DFT results

formula, case, method, remark, ε_⊥(0) relative to c at fixed strain, static k value along c at fixed strain
wurtzite Al0.67Sc0.33N with Be on 6.25% of the cation sites and compensating vacancies on 2.08% of the N sites, "stress-free, one quasi-random Al29Sc16Be3N47 cell", r2SCAN+rVV10, -, 10.08, 13.21
wurtzite ZnO with Ca on 33.3% of the cation sites, "stress-free, one quasi-random Zn32Ca16O48 cell", DFT-r2SCAN, not checked against measurements, 8.35, 10.99
"Ca and Si co-doped wurtzite Al0.67Sc0.33N (4.17% and 4.17% of cation sites, respectively)", "stress-free, Al28Sc16Si2Ca2N48 SQS supercell, one configuration", DFT-r2SCAN, -, 9.76, 12.89
wurtzite-type AlN with scandium substituted on 41.7% of the cation sites, "(0001) film, ε_xx = ε_yy = +2%, single SQS cell (Al28Sc20N48)", r2SCAN+rVV10, not checked against measurements, 10.07, 17.65